Simulation summary

4H-SiC in P63mc, vanadium (V, which isn't a vacancy) on Si's site next to interstitial F, 4H polytype, charge +1, spin 1/2, on the quasi-cubic site of Si, about C1 symmetry, nucleus: Si with 4 C at 1.87 to 1.89 Å, 3.22 Å from the atom with the most spin by r2SCAN on HSE06 geometries (remark: the isotropic part lacks core polarization) -> Fermi-contact hyperfine coupling a for silicon-29 -9.70 MHz, ²⁹Si dipolar hyperfine coupling T (A∥ = a_iso + 2T) -0.48 MHz